Crystal & Space group & System & Functional & Remark & Surface energy [J/m²] \\
\hline
BeZnO2 & I-42d & (110) surface, 4.6 Å film & DFT-PBE & - & 1.05 \\
Ni2B & I4/mcm & (101) surface, 4.8 Å film & PBE+rVV10L & doubtful: it includes the strain energy of another functional's geometry & 2.56 \\
altaite (lead monotelluride) & - & (001) facet, 16.1 Å thick layer & rev-vdW-DF2 & doubtful: it includes the strain energy of another functional's geometry & 0.34 \\
MgAg$_{3}$ & I4/mmm & (100) facet, 6.1 Å thick layer & EAM (force field) & - & 0.80 \\
W$_{2}$MoSi$_{6}$ & C222 & (001) facet, 13.3 Å thick layer & SevenNet-l3i5 (machine-learned potential) & - & 1.36 \\
GeSiO$_{4}$ & Cmmm & (100) facet, 15.2 Å thick layer & DFT-r2SCAN & - & 1.41 \\
SnPtTe4 & C2/m & (100) surface, 5.5 Å film & PET-OMat-S (machine-learned potential) & - & -0.01 \\
Mg$_{2}$CdZnO$_{4}$ & P3m1 & (11-20) facet, 6.6 Å thick layer & DFT-PBE & doubtful: it includes the strain energy of another functional's geometry & 0.96 \\
CoAg & P-6m2 & (11-20) facet, 7.9 Å thick layer & DFT (LDA) & - & 1.33 \\
geikielite (magnesium titanium trioxide) & R-3 & (0001) facet, 9.4 Å thick layer & DFT-PBE & - & 1.76 \\
ZrPtSi$_{2}$ & Pmn2$_{1}$ & (100) facet, 8.1 Å thick layer & DFT-r2SCAN & - & 1.21 \\
orthorhombic SrSnO3 & Pnma & (001) surface, 11.6 Å film & rigid-ion Morse (force field) & doubtful & 1.71 \\